Simulation summary

Q: What does HSE06 on r²SCAN geometries give for an O atom (bonded to 2 In and 2 Zn; 2.46 Å from the defect) at an O vacancy holding two H (charge 0; as two H on metals; the missing O was bonded to 1 In and 3 Zn; nearest metals Zn at 1.9 Å, In at 2.0 Å, Zn at 2.1 Å, Zn at 2.9 Å and Zn at 3.1 Å) in a-InGaZnO$_{4}$ (low density, 4.75 g/cc) (remark: such values missed their lab check; a learned potential made the glass)?
A: The ¹⁷O C_Q is -2.13 MHz.